At the HSE level, an indium-on-tin substitution (In(Sn)) (next to 1 Ge, 1 Si and 2 Sn) in ordered Sn₀.₃₇₅Ge₀.₃₇₅Si₀.₂₅ (space group Pm, No. 6) (on 1 of 12 sublattice sites) shows a theoretical energy gap between occupied and unoccupied states of 0.000 eV. According to r²SCAN+rVV10, a selenium-on-tellurium substitution (Se(Te)) in GaHgSbTe (space group R3m, No. 160) (doped with 25% selenium) has a theoretical energy gap between occupied and unoccupied states of 0.000 eV. At the DFT-LDA level, a neutral I vacancy (site 3 of 4) in BiI (space group P-1) (32-atom cell) shows a theoretical energy gap between occupied and unoccupied states of 0.000 eV. According to TM, a mercury-on-gold substitution (Hg(Au)) in AuFrSe (space group Cmcm, No. 63) (doped with 25% mercury) has a theoretical energy gap between occupied and unoccupied states of 0.000 eV. According to r²SCAN, a niobium-on-molybdenum substitution (Nb(Mo)) in MoTe₈V₂W (space group P3m1, No. 156) (on 1 of 4 sublattice sites) (remark: doubtful: the moment doesn't fit the electron count, so bands are partly filled on this k-mesh) has a theoretical energy gap between occupied and unoccupied states of 0.000 eV. According to DFT-LDA, a neutral vacancy on the hydrogen sublattice (V(H)) in calcium nitride hydride (Ca₂NH) (space group R-3m, No. 166) (28-atom simulation cell) has a theoretical energy gap between occupied and unoccupied states of 0.404 eV. At the rVV10 level, neutral tellurium on the iodine site (Te(I)) in BrGa₂ITe₂ (space group Cm, No. 8) (36-atom simulation cell) shows a theoretical energy gap between occupied and unoccupied states of 0.000 eV. At the rVV10 level, P substituting for Sb (site 2 of 3) in SbTe (space group P-3m1) (1 in 24) shows a theoretical energy gap between occupied and unoccupied states of 0.000 eV. At the optPBE-vdW level, Sb substituting for Ge (site 2 of 2) in Co2Ge3O8 (space group C2/m) (1 in 6) shows a theoretical energy gap between occupied and unoccupied states of 0.000 eV. According to r²SCANh, an iron-on-aluminum substitution (Fe(Al)) in silver aluminum telluride (AgAlTe₂) (space group I-42d, No. 122) (on 1 of 8 sublattice sites) has a theoretical energy gap between occupied and unoccupied states of 1.105 eV, a total magnetization of the cell of 5 Bohr magnetons and a maximum local spin moment of 3.772 Bohr magnetons. According to r²SCAN, CuSbSe (space group Pnma, No. 62) has a theoretical energy gap between occupied and unoccupied states of 0.000 eV. According to HSE, an antimony-on-tellurium substitution (Sb(Te)) (site 2 of 4) in Cd₅Se₂Te₄Zn (space group P3m1, No. 156) (on 1 of 16 sublattice sites) has a theoretical energy gap between occupied and unoccupied states of 0.000 eV. According to optB86b-vdW, AlGa₂In₃Sb₆ (space group Pm, No. 6) has a theoretical energy gap between occupied and unoccupied states of 0.022 eV. At the DFT-LDA level, a calcium-on-mercury substitution (Ca(Hg)) in mercury telluride (HgTe) (space group F-43m, No. 216) (on 1 of 16 sublattice sites) shows a theoretical energy gap between occupied and unoccupied states of 0.000 eV. According to GGA-PBEsol, a selenium-on-molybdenum substitution (Se(Mo)) in wolframite-type nickel molybdate (on 1 of 4 sublattice sites) (remark: not the ground state) has a theoretical energy gap between occupied and unoccupied states of 0.176 eV. At the HSE level, a neutral Eu vacancy in EuMoO4Cl (space group C2/m) (28-atom cell) shows a theoretical energy gap between occupied and unoccupied states of 0.257 eV, a total magnetization of the cell of 17 Bohr magnetons and a maximum local spin moment of 5.937 Bohr magnetons. At the GW (G₀W₀@r²SCAN) level, a silver-on-copper substitution (Ag(Cu)) (5-fold site) in α-copper(II) orthovanadate (space group P-1, No. 2) (on 1 of 6 sublattice sites) shows a theoretical energy gap between occupied and unoccupied states of 1.378 eV. At the r²SCAN level, a chromium-on-indium substitution (Cr(In)) in chalcopyrite copper indium sulfide (on 1 of 8 sublattice sites) shows a theoretical energy gap between occupied and unoccupied states of 0.000 eV. At the HSE level, an antimony-on-tin substitution (Sb(Sn)) in Pb₂SSe₂Sn (space group P-3m1, No. 164) (on 1 of 4 sublattice sites) shows a theoretical energy gap between occupied and unoccupied states of 0.000 eV. At the HSE level, a boron-on-selenium substitution (B(Se)) (3-fold site) in Chevrel-phase Mo₃Se₄ (on 1 of 16 sublattice sites) shows a theoretical energy gap between occupied and unoccupied states of 0.000 eV. At the RS-DDH level, a hafnium-on-tantalum substitution (Hf(Ta)) in O₇TaY₃ (space group Cmcm, No. 63) (on 1 of 4 sublattice sites) shows a theoretical energy gap between occupied and unoccupied states of 0.000 eV and a maximum local spin moment of 0.274 Bohr magnetons. According to mBEEF, a tin-on-bismuth substitution (Sn(Bi)) in indium bismuthide (InBi) (space group P6₃mc, No. 186) (on 1 of 18 sublattice sites) has a theoretical energy gap between occupied and unoccupied states of 0.000 eV. At the GGA-PBEsol level, Ir substituting for Cu in stannite Cu2ZnGeS4 (space group I-42m) (1 in 8) (remark: doubtful: the moment doesn't fit the electron count, so bands are partly filled on this k-mesh) shows a theoretical energy gap between occupied and unoccupied states of 0.000 eV. At the DFT-LDA level, a manganese-on-bismuth substitution (Mn(Bi)) (site 2 of 3) in Bi₂Te (space group P-3m1, No. 164) (on 1 of 24 sublattice sites) (remark: doubtful: the moment doesn't fit the electron count, so bands are partly filled on this k-mesh) shows a theoretical energy gap between occupied and unoccupied states of 0.000 eV. At the GGA-PBEsol level, neutral boron on the gallium site (B(Ga)) in As₂B₂GaN (space group P3m1, No. 156) (54-atom simulation cell) shows a theoretical energy gap between occupied and unoccupied states of 0.000 eV. At the GGA-PBEsol level, ordered GaAs₀.₈₇₅Sb₀.₁₂₅ (space group Pm, No. 6) shows a theoretical energy gap between occupied and unoccupied states of 0.069 eV. According to HSE, a niobium-on-tin substitution (Nb(Sn)) in rocksalt tin selenide (doped with 25% niobium) (remark: doubtful: the moment doesn't fit the electron count, so bands are partly filled on this k-mesh) has a theoretical energy gap between occupied and unoccupied states of 0.000 eV, a total magnetization of the cell of 1.25 Bohr magnetons and a maximum local spin moment of 0.919 Bohr magnetons. According to HSE, an arsenic-on-antimony substitution (As(Sb)) (site 1 of 3) in ordered InP₀.₆₂₅Sb₀.₃₇₅ (space group Pm, No. 6) (on 1 of 6 sublattice sites) has a theoretical energy gap between occupied and unoccupied states of 0.190 eV. According to GGA-PBEsol, a sulfur-on-bromine substitution (S(Br)) in a sheet of rhodium(III) bromide (RhBr₃) (on 1 of 24 sublattice sites) has a theoretical energy gap between occupied and unoccupied states of 0.562 eV. At the DSH level, a neutral lithium interstitial (Liᵢ) in LaLuNb₂O₈ (space group P2, No. 3) (24-atom simulation cell) shows a theoretical energy gap between occupied and unoccupied states of 0.000 eV, a total magnetization of the cell of 1 Bohr magnetons and a maximum local spin moment of 0.232 Bohr magnetons. According to r²SCAN+D3(BJ)-ATM, an arsenic-on-tellurium substitution (As(Te)) in GaInSTe (space group P-6m2, No. 187) (on 1 of 8 sublattice sites) has a theoretical energy gap between occupied and unoccupied states of 0.000 eV. At the GFN1-xTB (tight binding) level, Ge7SbSi16 (space group P-3m1) (far pair) shows a theoretical energy gap between occupied and unoccupied states of 0.000 eV.